With RPBE on rescaled r2SCAN geometries, we obtain for the point defect Fᵢ in HfB₂ (space group No. 191) (under 1 bar each of HF and H2, if no compound forms) (remark: not checked against measurements) a log10 of the fluorine solubility (atoms per host atom) at 100 °C of -90.0, a log10 of the fluorine solubility (atoms per host atom) at 400 °C of -52.2 and a log10 of the fluorine solubility (atoms per host atom) at 800 °C of -34.7.

Calculations on the F–vacancy complex in Os (space group No. 194) (vacancies in equilibrium, under 1 bar of F2, if no compound forms) with r²SCAN (remark: not checked against measurements) yield a log10 of the fluorine solubility (atoms per host atom) at 100 °C of -44.0, a log10 of the fluorine solubility (atoms per host atom) at 400 °C of -26.1 and a log10 of the fluorine solubility (atoms per host atom) at 800 °C of -17.8.